- a-SiC0.515 (mass density 2.531 g cm⁻³): r2SCAN+rVV10 (remark: a learned potential made the glass; this method failed its lab check; its conductivities tend to be low) κAF(100 K) 0.422 W/(m·K), κAF(150 K) 0.620 W/(m·K), κAF(200 K) 0.747 W/(m·K), κAF(250 K) 0.828 W/(m·K), κAF(400 K) 0.944 W/(m·K), κAF(500 K) 0.977 W/(m·K)
- amorphous germanium-antimony-tellurium (8 at.% Ge, 36 at.% Sb and 56 at.% Te): r2SCAN+rVV10 (remark: a learned potential made the glass; this method failed its lab check; its conductivities tend to be low) κAF(100 K) 0.145 W/(m·K), κAF(150 K) 0.150 W/(m·K), κAF(200 K) 0.153 W/(m·K), κAF(250 K) 0.154 W/(m·K), κAF(400 K) 0.155 W/(m·K), κAF(500 K) 0.155 W/(m·K)
- a-Sn-In-Si-O (cation ratio Sn:In:Si = 38:32:30): r2SCAN+rVV10 (remark: a learned potential made the glass; this method failed its lab check; its conductivities tend to be low) κAF(100 K) 0.377 W/(m·K), κAF(150 K) 0.488 W/(m·K), κAF(200 K) 0.560 W/(m·K), κAF(250 K) 0.611 W/(m·K), κAF(400 K) 0.692 W/(m·K), κAF(500 K) 0.718 W/(m·K)
- amorphous gallium-germanium-selenium (5 at.% Ga, 25 at.% Ge and 70 at.% Se): r2SCAN+rVV10 (remark: a learned potential made the glass; this method failed its lab check; its conductivities tend to be low) κAF(100 K) 0.132 W/(m·K), κAF(150 K) 0.142 W/(m·K), κAF(200 K) 0.146 W/(m·K), κAF(250 K) 0.149 W/(m·K), κAF(400 K) 0.152 W/(m·K), κAF(500 K) 0.152 W/(m·K)
- amorphous Ta-doped HfO2 (18 cation % Ta): r2SCAN+rVV10 (remark: a learned potential made the glass; this method failed its lab check; its conductivities tend to be low) κAF(600 K) 0.969 W/(m·K)
- amorphous Hf50Sc50 oxide: r2SCAN+rVV10 (remark: a learned potential made the glass; this method failed its lab check; its conductivities tend to be low) κAF(100 K) 0.420 W/(m·K), κAF(150 K) 0.608 W/(m·K), κAF(200 K) 0.748 W/(m·K), κAF(250 K) 0.847 W/(m·K), κAF(400 K) 1.00 W/(m·K), κAF(500 K) 1.05 W/(m·K)
- amorphous germanium-arsenic-tellurium-selenium (25 at.% Ge, 14 at.% As, 33 at.% Te and 28 at.% Se): r2SCAN+rVV10 (remark: a learned potential made the glass; this method failed its lab check; its conductivities tend to be low) κAF(100 K) 0.122 W/(m·K), κAF(150 K) 0.128 W/(m·K), κAF(200 K) 0.130 W/(m·K), κAF(250 K) 0.132 W/(m·K), κAF(400 K) 0.133 W/(m·K), κAF(500 K) 0.133 W/(m·K)
- a-Si20.7Al13.8La6.1O36.3N23.2: r2SCAN+rVV10 (remark: a learned potential made the glass; this method failed its lab check; its conductivities tend to be low) κAF(600 K) 1.18 W/(m·K)
- amorphous As11Se61Te28: r2SCAN+rVV10 (remark: a learned potential made the glass; this method failed its lab check; its conductivities tend to be low) κAF(600 K) 0.139 W/(m·K)
- amorphous tin-germanium-antimony-tellurium (15 at.% Sn, 22 at.% Ge, 27 at.% Sb and 36 at.% Te): r2SCAN+rVV10 (remark: a learned potential made the glass; this method failed its lab check; its conductivities tend to be low) κAF(600 K) 0.172 W/(m·K)
- a-La21.7Hf18.5O40N19.7: r2SCAN+rVV10 (remark: a learned potential made the glass; this method failed its lab check; its conductivities tend to be low) κAF(100 K) 0.404 W/(m·K), κAF(150 K) 0.529 W/(m·K), κAF(200 K) 0.617 W/(m·K), κAF(250 K) 0.678 W/(m·K), κAF(400 K) 0.770 W/(m·K), κAF(500 K) 0.797 W/(m·K)
- a-Zn-Ge-Al-O (cation ratio Zn:Ge:Al = 67:28:5): r2SCAN+rVV10 (remark: a learned potential made the glass; this method failed its lab check; its conductivities tend to be low) κAF(100 K) 0.436 W/(m·K), κAF(150 K) 0.558 W/(m·K), κAF(200 K) 0.637 W/(m·K), κAF(250 K) 0.690 W/(m·K), κAF(400 K) 0.773 W/(m·K), κAF(500 K) 0.799 W/(m·K)
- amorphous germanium-tellurium-selenium (5 at.% Ge, 81 at.% Te and 14 at.% Se): r2SCAN+rVV10 (remark: a learned potential made the glass; this method failed its lab check; its conductivities tend to be low) κAF(600 K) 0.140 W/(m·K)
- amorphous Hf77Al15Zr8 oxide: r2SCAN+rVV10 (remark: a learned potential made the glass; this method failed its lab check; its conductivities tend to be low) κAF(600 K) 1.03 W/(m·K)
- a-Si38Al2.9O16.5N42.6: r2SCAN+rVV10 (remark: a learned potential made the glass; this method failed its lab check; its conductivities tend to be low) κAF(100 K) 0.493 W/(m·K), κAF(150 K) 0.798 W/(m·K), κAF(200 K) 1.04 W/(m·K), κAF(250 K) 1.21 W/(m·K), κAF(400 K) 1.53 W/(m·K), κAF(500 K) 1.65 W/(m·K)
- a-Si33.6Al5O35N26.4: r2SCAN+rVV10 (remark: a learned potential made the glass; this method failed its lab check; its conductivities tend to be low) κAF(600 K) 1.38 W/(m·K)
- a-Si0.85N0.15:H (20 at.% H, mass density 2.412 g cm⁻³): r2SCAN+rVV10 (remark: a learned potential made the glass; this method failed its lab check; its conductivities tend to be low) κAF(600 K) 0.741 W/(m·K)
- amorphous Ge22In14S58Se6: r2SCAN+rVV10 (remark: a learned potential made the glass; this method failed its lab check; its conductivities tend to be low) κAF(600 K) 0.221 W/(m·K)
- amorphous Sn65In26Al9 oxide: r2SCAN+rVV10 (remark: a learned potential made the glass; this method failed its lab check; its conductivities tend to be low) κAF(100 K) 0.416 W/(m·K), κAF(150 K) 0.558 W/(m·K), κAF(200 K) 0.660 W/(m·K), κAF(250 K) 0.733 W/(m·K), κAF(400 K) 0.848 W/(m·K), κAF(500 K) 0.883 W/(m·K)
- amorphous Ga19Ge14Te67: r2SCAN+rVV10 (remark: a learned potential made the glass; this method failed its lab check; its conductivities tend to be low) κAF(100 K) 0.128 W/(m·K), κAF(150 K) 0.133 W/(m·K), κAF(200 K) 0.135 W/(m·K), κAF(250 K) 0.136 W/(m·K), κAF(400 K) 0.137 W/(m·K), κAF(500 K) 0.137 W/(m·K)
- amorphous germanium-tellurium (11 at.% Ge and 89 at.% Te): r2SCAN+rVV10 (remark: a learned potential made the glass; this method failed its lab check; its conductivities tend to be low) κAF(100 K) 0.131 W/(m·K), κAF(150 K) 0.135 W/(m·K), κAF(200 K) 0.136 W/(m·K), κAF(250 K) 0.137 W/(m·K), κAF(400 K) 0.138 W/(m·K), κAF(500 K) 0.138 W/(m·K)
- amorphous Ge27Sb18Te55: r2SCAN+rVV10 (remark: a learned potential made the glass; this method failed its lab check; its conductivities tend to be low) κAF(600 K) 0.158 W/(m·K)
- a-Si-La-Al-O (cation ratio Si:La:Al = 52:35:13): r2SCAN+rVV10 (remark: a learned potential made the glass; this method failed its lab check; its conductivities tend to be low) κAF(100 K) 0.357 W/(m·K), κAF(150 K) 0.476 W/(m·K), κAF(200 K) 0.559 W/(m·K), κAF(250 K) 0.617 W/(m·K), κAF(400 K) 0.719 W/(m·K), κAF(500 K) 0.755 W/(m·K)
- a-Hf28Al10Si2O30N30: r2SCAN+rVV10 (remark: a learned potential made the glass; this method failed its lab check; its conductivities tend to be low) κAF(100 K) 0.356 W/(m·K), κAF(150 K) 0.493 W/(m·K), κAF(200 K) 0.606 W/(m·K), κAF(250 K) 0.692 W/(m·K), κAF(400 K) 0.842 W/(m·K), κAF(500 K) 0.891 W/(m·K)
- a-SiC2.448 (mass density 2.052 g cm⁻³): r2SCAN+rVV10 (remark: a learned potential made the glass; this method failed its lab check; its conductivities tend to be low) κAF(100 K) 0.393 W/(m·K), κAF(150 K) 0.604 W/(m·K), κAF(200 K) 0.758 W/(m·K), κAF(250 K) 0.867 W/(m·K), κAF(400 K) 1.05 W/(m·K), κAF(500 K) 1.11 W/(m·K)
- amorphous Si95H5 at 2.243 g/cm³: r2SCAN+rVV10 (remark: a learned potential made the glass; this method failed its lab check; its conductivities tend to be low) κAF(600 K) 0.802 W/(m·K)
- a-Sn-Ga-O (cation ratio Sn:Ga = 64:36): r2SCAN+rVV10 (remark: a learned potential made the glass; this method failed its lab check; its conductivities tend to be low) κAF(100 K) 0.451 W/(m·K), κAF(150 K) 0.608 W/(m·K), κAF(200 K) 0.717 W/(m·K), κAF(250 K) 0.795 W/(m·K), κAF(400 K) 0.917 W/(m·K), κAF(500 K) 0.955 W/(m·K)
- a-Si14.9Ba14.1Al13.6O43.6N13.8: r2SCAN+rVV10 (remark: a learned potential made the glass; this method failed its lab check; its conductivities tend to be low) κAF(600 K) 0.729 W/(m·K)
- amorphous In53Al21Zn16Sn10 oxide: r2SCAN+rVV10 (remark: a learned potential made the glass; this method failed its lab check; its conductivities tend to be low) κAF(600 K) 0.896 W/(m·K)
- amorphous antimony-tellurium-sulfur (7 at.% Sb, 43 at.% Te and 50 at.% S): r2SCAN+rVV10 (remark: a learned potential made the glass; this method failed its lab check; its conductivities tend to be low) κAF(100 K) 0.135 W/(m·K), κAF(150 K) 0.142 W/(m·K), κAF(200 K) 0.145 W/(m·K), κAF(250 K) 0.146 W/(m·K), κAF(400 K) 0.148 W/(m·K), κAF(500 K) 0.149 W/(m·K)
- a-(Ti0.65Hf0.35)O2: r2SCAN+rVV10 (remark: a learned potential made the glass; this method failed its lab check; its conductivities tend to be low) κAF(100 K) 0.439 W/(m·K), κAF(150 K) 0.641 W/(m·K), κAF(200 K) 0.795 W/(m·K), κAF(250 K) 0.908 W/(m·K), κAF(400 K) 1.10 W/(m·K), κAF(500 K) 1.16 W/(m·K)
- a-Si-Ge-Al-O (cation ratio Si:Ge:Al = 54:27:19): r2SCAN+rVV10 (remark: a learned potential made the glass; the cells have voids; this method failed its lab check; its conductivities tend to be low) κAF(100 K) 0.425 W/(m·K), κAF(150 K) 0.565 W/(m·K), κAF(200 K) 0.657 W/(m·K), κAF(250 K) 0.721 W/(m·K), κAF(400 K) 0.835 W/(m·K), κAF(500 K) 0.876 W/(m·K)